First-principles data

When an O atom (bonded to 3 In; to 4 In without the defect; 3.00 Å from the defect) at an O vacancy holding one H (charge -1; as H on metal; the missing O was bonded to 2 In and 1 Ga; nearest metals In at 1.6 Å, In at 2.0 Å, In at 2.9 Å, In at 3.5 Å and Ga at 3.5 Å) in low-density non-crystalline InGaZnO4 (mass density 5.24 g/cm³) is calculated with HSE06 on r2SCAN geometries (remark: such values missed their lab check; a learned potential made the glass; metals trap two of the electrons, and in HSE06 such forms are almost never as stable as charge +1), the C_Q (e²qQ/h) of ¹⁷O is 5.86 MHz.